- beta-CsCl: GGA-PBEsol mean electron effective mass 0.40 m_e